First-principles data

[RPBE//rev-vdW-DF2] reaction Ti(C6H6)* → Ti(cyclo[CCHCHCHCHCH])* + H* on Si-terminated C54-TiSi2(111) (remark: this method puts whole depositions too far uphill): reaction energy (each species adsorbed separately) = 0.63 eV
[rev-vdW-DF2//r²SCAN+rVV10] otherwise H-covered 4H-SiC(000-1), reaction SiH3Cl(g) → SiH3* + Cl* (dissociative adsorption) at two neighbouring top atoms (bare C and bare C), 0.98 nm² cell (remark: not checked against measurements): reaction energy (from the separated reactants to the product) = -2.95 eV
[r²SCAN+rVV10//rev-vdW-DF2] reaction Mo(C6H6)* → Mo(cyclo[CCHCHCHCHCH])* + H* on Si-terminated tetragonal MoSi2(112) precovered with 9.7 Si per nm², slab cell with a surface area of 1.24 nm² (remark: this method puts whole depositions too far uphill; the surface itself rearranges; the layer rearranges into a lower form than its reference; the layer has a lower arrangement that the search missed): reaction energy (each species adsorbed separately) = 0.59 eV
[PBE0-D3(BJ) on r²SCAN+rVV10 geometries] a-SiCN:H with 39 at.% H (modeled as Si₃₆N₂₂C₂₈H₅₄), reaction Si-C + HBr → Si-Br + H-C of one molecule with one Si-C bond, at one 1.89 Å bond picked for a low transition state, with the attacked Si bonded to 1 H, 2 N and 1 C, and the leaving C to 1 H and 3 Si at angles of 99°, 112° and 124° to the bond (remark: the same calculation in r2SCAN+rVV10 missed its lab check on reaction energies; the glass is a bond-switching model): reaction energy (from the free gas and the empty glass, negative if favourable) = -0.88 eV
[optB88-vdW//rev-vdW-DF2] surface reaction Al(C₂H₅)₂Cl_ads → Al(C₂H₅)Cl_ads + C₂H₅_ads at the Al/Ir-terminated (110) surface of IrAl (remark: this method puts whole depositions too far uphill): reaction energy (each species adsorbed separately) = -0.30 eV
[RPBE//rev-vdW-DF2] C–H scission of CpH* to (Cp)* and H* over the RhAl(110) facet terminated by aluminum and rhodium (remark: not checked against measurements): reaction energy (each species adsorbed separately) = 0.08 eV
[RPBE//r²SCAN+rVV10] Si(100)-(2×1):Cl with one Cl on each dimer atom, etch step (*Ge)2(*GeCl)SiCl → the surface without it + SiCl2(g) (SiCl2 leaving, with its neighbour's Cl; Ge in place of three of the site's Si neighbours), 1.18 nm² slab cell (remark: not checked against measurements; for the first to leave a perfect terrace): reaction energy (to the adsorbed products, before desorption) = 3.02 eV
[optB88-vdW//rev-vdW-DF2] the reaction MoCl4* + Si* → MoCl3* + SiCl* on Mo(110) (remark: this method puts whole depositions too far uphill): reaction energy (each species adsorbed separately) = 1.07 eV
[RPBE//rev-vdW-DF2] CCO* → C2* + O* on Ru(0001) (remark: not checked against measurements): reaction energy (each species adsorbed separately) = 0.30 eV
[r²SCAN+rVV10] amorphous TiO₂ with 4.1 OH per 100 Å² of surface, reaction [C5H6N]* + Ru(tmm)(CO)3 → [C5H6N]Ru(tmm)(CO)2* + CO (Ru(tmm)(CO)3 = tricarbonyl(trimethylenemethane)ruthenium) at a full inhibitor layer of pyridine (bound by pyridine + H* → C5H6N*; 1.4 per nm²), in-plane cell area 1.46 nm² (remark: not checked against measurements; a product has no bond to the surface, and might desorb; one patch of a glass that a learned potential made; other bonds change too; the reference layer relaxed to a lower form): reaction energy (from the separated reactants to the adsorbed products) = 0.99 eV, reaction energy (from the separated reactants to the separated products) = 1.20 eV
[RPBE//rev-vdW-DF2] the reaction AlCpCl* → AlCl* + (Cp)* on Al-terminated RuAl(100) (remark: this method puts whole depositions too far uphill): reaction energy (each species adsorbed separately) = 0.10 eV
[rev-vdW-DF2] rearrangement of adsorbed Ta(NH₂)F₅ to adsorbed Ta(HF)(NH)F₄ on the N-terminated (10-11) surface of ε-TaN (remark: this method puts whole depositions too far uphill; a bond is so stretched that an adsorbate may be little more than its pieces): reaction energy (each species adsorbed separately) = 0.56 eV
[rev-vdW-DF2//r²SCAN+rVV10] bare TiN(100) surface, reaction MoOCl4 → MoOCl3* + Cl* at a full inhibitor layer of butanethiol (bound by BuSH → C4H9S* + ½ H2; 5.6 per nm²), in-plane cell area 1.78 nm² (remark: not checked against measurements; other bonds change too; the inhibitors move aside, over an unknown barrier; the reference layer relaxed to a lower form): reaction energy (from the separated reactants to the adsorbed products) = 0.51 eV
[rev-vdW-DF2] elementary step *BF → *B + *F on W(110) (remark: not checked against measurements): reaction energy (each species adsorbed separately) = 0.43 eV
[HSE06-D3(BJ)//r²SCAN+rVV10] α-cristobalite SiO₂(101) with 4.9 single Si-OH groups per nm², reaction O-H* + Zr(NEtMe)4 → O-Zr(NEtMe)3* + HNEtMe (first ligand exchange), in-plane supercell area 1.63 nm² (remark: not checked against measurements): reaction energy (from the separated reactants to the separated products, at the best site found) = -2.11 eV
[optB88-vdW//rev-vdW-DF2] reaction AlH2(dmap)* → AlH(dmap)* + H* on Al/Ni-terminated NiAl(110), dmap: 1-dimethylamino-2-propoxide (remark: this method puts whole depositions too far uphill): reaction energy (each species adsorbed separately) = -0.21 eV
[rev-vdW-DF2//r²SCAN+rVV10] Cu₂O(100) with bridging OH at an areal density of 5.6/nm², standing in for copper's native oxide, reaction O-H* + Mo(NMe2)4 → O-Mo(NMe2)3* + HNMe2 (Mo(NMe2)4 = tetrakis(dimethylamido)molybdenum), in-plane cell area 1.43 nm² (remark: not checked against measurements): reaction energy (from the separated reactants to the adsorbed products) = -1.40 eV, reaction energy (from the separated reactants to the separated products) = -1.03 eV, desorption energy of the gaseous product = 0.36 eV
[HSE06-D3(BJ)//r²SCAN+rVV10] clean Ge(001)-2×1, reaction PH3(g) → PH2* + H* (dissociative adsorption; PH2 goes to the Ge atom and H to the P atom) at the two atoms of one dimer (bare Ge and bare P), 2.56 nm² cell (remark: not checked against measurements; its electronic state is in doubt): reaction energy (from the separated reactants to the product) = -1.44 eV
[rev-vdW-DF2] reaction Ir(acac)3* → Ir(CH3C(O)CC(CH3)O)(acac)2* + H* on Ir(111) precovered with 23.6 B per nm², 1.61 nm² cell, acac: acetylacetonate (remark: this method puts whole depositions too far uphill; the surface itself rearranges; the layer rearranges into a higher form than its reference, and a lower one may exist; the search may have missed a lower arrangement of the layer): reaction energy (each species adsorbed separately) = -3.20 eV
[rev-vdW-DF2//r²SCAN+rVV10] amorphous HfO₂ with 6.7 OH per 100 Å² of surface, reaction [CH3S]* + HfCp(NMe2)3 → NMe2* + [CH3S]Hf(C5H5)(NMe2)2 (HfCp(NMe2)3 = (cyclopentadienyl)tris(dimethylamido)hafnium) at a full inhibitor layer of methanethiol (bound by MeSH + OH* → CH3S* + H2O; 3.3 per nm²), in-plane cell area 1.19 nm² (remark: not checked against measurements; one patch of a glass that a learned potential made): reaction energy (from the separated reactants to the adsorbed products) = -0.70 eV, reaction energy (from the separated reactants to the separated products) = -0.09 eV
[rev-vdW-DF2//r²SCAN+rVV10] a-Si₃N₄ surface bearing 4.3 NH₂ groups and 4.3 NH groups per nm², reaction N-H* + MoO2Cl2 → N-MoO2Cl* + HCl at a full inhibitor layer of 2,2,6,6-tetramethyl-3,5-heptanedione (enol) (bound by Hthd + NH2* → C11H19O2* + NH3; 1.7 per nm²), in-plane cell area 1.16 nm² (remark: not checked against measurements; its edge-sharing tetrahedra may be unusually reactive; one patch of a glass that a learned potential made; the slab has a lower form): reaction energy (from the separated reactants to the separated products) = 1.17 eV
[ωB97M-V//r²SCAN+rVV10] amorphous InGaZnO4 with 6.9 OH per nm², reaction O-H* + O-WF5* → (O)2WF4* + HF (later ligand exchange; following O-H* + WF6 → O-WF5* + HF; the grafted W is bonded to one O and one OH of the surface), 1.16 nm² cell (remark: not checked against measurements; one patch of a glass that a learned potential made): reaction energy (to the separated products) = 0.42 eV, reaction energy (to the adsorbed products, before desorption) = 0.21 eV, desorption energy of the gaseous product = 0.21 eV
[r²SCAN+rVV10] pristine Cu(100), reaction MoF6 → MoF5* + F*, in-plane cell area 1.01 nm² (remark: not checked against measurements): reaction energy (from the separated reactants to the adsorbed products) = -1.59 eV
[optB88-vdW//rev-vdW-DF2] the reaction CH3N(CH3)CH2CH2NCH3* → CH3N(CH3)CH2CHNCH3* + H* on Si-terminated CoSi2(111) (remark: not checked against measurements): reaction energy (each species adsorbed separately) = 0.25 eV
[optB88-vdW//rev-vdW-DF2] Co(CH₂CHCH₂) + O → Co(CH₂CHCH) + OH reaction with all species adsorbed on Co(0001) (remark: this method puts whole depositions too far uphill): reaction energy (each species adsorbed separately) = 0.28 eV
[HSE06-D3(BJ)//r²SCAN+rVV10] otherwise clean silicon (001) surface with 2×1 periodicity and a single tin atom immediately below the reaction site, reaction Cl* + H* → HCl(g) (recombinative desorption) at neighbouring atoms of two dimers in one row (Si-Cl and Si-H), in-plane supercell area 2.36 nm² (remark: not checked against measurements): reaction energy (to the separated products) = 2.53 eV
[ωB97M-V//r²SCAN+rVV10] Cl/Si₀.₅Ge₀.₅(100)-(2×1) (two Cl per dimer, one on each atom), reaction Cl* + AsH3 → AsH2* + HCl, in-plane cell area 1.22 nm² (remark: not checked against measurements; one random arrangement of the alloy): reaction energy (from the separated reactants to the adsorbed products) = 0.19 eV, reaction energy (from the separated reactants to the separated products) = 0.24 eV, desorption energy of the gaseous product = 0.06 eV
[optB88-vdW//rev-vdW-DF2] the reaction CH3CH2CH* → CH3CH2C* + H* on Ru/Si-terminated CsCl-type RuSi(110) (remark: not checked against measurements): reaction energy (each species adsorbed separately) = -0.13 eV
[r²SCAN+rVV10//rev-vdW-DF2] reaction Al(N(CH3)2)* + H* → Al* + HN(CH3)2* on Al-terminated γ-TiAl(110) (remark: this method puts whole depositions too far uphill; the slab's lower magnetic state isn't used): reaction energy (each species adsorbed separately) = 0.89 eV
[r²SCAN+rVV10//rev-vdW-DF2] the reaction cyclo[C(CH)CHCHCHCH]* → CHCHCHCHCCH* on Si-terminated PtSi(011) (axes b < a < c) (remark: not checked against measurements): reaction energy (each species adsorbed separately) = 0.27 eV
[HSE06-D3(BJ)//r²SCAN+rVV10] slab of Ge(111) whose top-layer atoms are each capped with one F, etch step (*Ge)2GeF2 + HF(g) → (*Ge)GeF3 + *GeH (HF breaking the Ge-Ge back bond; once the site has reacted with 1 F2), A_cell = 1.25 nm² (remark: not checked against measurements; an adsorbed atom starts beneath the surface; other bonds change too): reaction energy (from the separated reactants to the product) = 0.23 eV
[rev-vdW-DF2] hydrogen abstraction from HCOOH* by acac*, yielding HCOO* and Hacac*, on Rh(211), Hacac: acetylacetone (enol), acac: acetylacetonate (remark: not checked against measurements): reaction energy (each species adsorbed separately) = -0.58 eV